Calculated properties

Formula & Symmetry & Theory & Remark & Result \\
\hline
Ni$_5$RuPt$_6$ & No. 71 & r2SCAN meta-GGA & - & per-atom electron population of the occupied Ni(3d) states 8.7; normalized first moment of the occupied Ni 3d projected density of states about E$_F$ -2.01 eV; per-atom electron population of the occupied Ru(4d) states 7.2; normalized first moment of the occupied Ru 4d projected density of states about E$_F$ -3.03 eV; per-atom electron population of the occupied Pt(5d) states 9.0; normalized first moment of the occupied Pt 5d projected density of states about E$_F$ -3.78 eV \\
LaYSb & No. 129 & r2SCAN+rVV10 & - & La atomic magnetic moment μ(La) 0.16 μB; Y atomic magnetic moment μ(Y) -0.16 μB \\
MgHgSe$_2$ & No. 33 & r2SCAN+rVV10 shifted to the HSE06 gap & - & n (E ∥ a, λ = 589 nm) 2.78; refractive index n along [010] at λ = 589 nm 2.80; c-axis refractive index at 589 nm 2.83 \\
Mg$_5$Ge$_3$ & No. 140 & r2SCAN meta-GGA & metallic, and in good metals electrons carry most of the heat & Pugh's ratio B/G 2.48; longitudinal elastic wave velocity (v$_l$) 4.88 km s⁻¹; S-wave velocity V$_S$ 2.50 km s⁻¹; mean sound speed 2.80 km s⁻¹; characteristic Debye temperature Θ 308 K; κ$_L$,min 0.75 W m-1 K-1 \\
C$_8$H$_{14}$B$_2$F$_8$N$_2$ & No. 14 & r2SCAN+rVV10 & - & NN C–H separation 1.08 angstrom; NN C–N separation 1.34 angstrom; NN B–F separation 1.40 angstrom \\
Ti$_4$Rh$_7$Ge$_6$ & No. 229 & r2SCAN meta-GGA & - & Ge quadrupolar coupling magnitude 4.54 MHz; max. NQR freq. (Ge) 0.757 MHz \\
Pd$_3$InSn$_2$ & No. 63 & r2SCAN meta-GGA & - & per-atom electron population of the occupied Sn(5s) states 1.5; normalized first moment of the occupied Sn 5s projected density of states about E$_F$ -7.35 eV; per-atom electron population of the occupied Sn(5p) states 2.4; normalized first moment of the occupied Sn 5p projected density of states about E$_F$ -3.13 eV \\
C$_{26}$H$_{28}$CoF$_2$N$_4$O$_{10}$ & No. 2 & r2SCAN+rVV10 & - & Weiss constant θ -0.12 K \\